DFT results

At the rev-vdW-DF2 level, the (110) surface of Mg2Rh3In (P4/mmm) (8.9 Å film) shows a D(E) averaged from about 0.2 eV below to about 0.2 eV above E<sub>F</sub> of 0.665 states/eV per atom.
At the MVS level, L12 In<sub>3</sub>Yb (111) (13.2 Å film) shows a D(E) averaged from about 0.2 eV below to about 0.2 eV above E<sub>F</sub> of 0.548 states/eV per atom.
According to DFT-LDA, the (11-20) surface of Co2Cu5 (R-3m) (3.7 Å film) (remark: doubtful) has a D(E) averaged from about 0.2 eV below to about 0.2 eV above E<sub>F</sub> of 0.626 states/eV per atom and a spin polarization near the Fermi level of -50.79 %.
According to DFT (PBEsol), the (11-20) surface of Mg6Pd2Zn (P-3m1) (6.9 Å film) has a D(E) averaged from about 0.2 eV below to about 0.2 eV above E<sub>F</sub> of 0.450 states/eV per atom.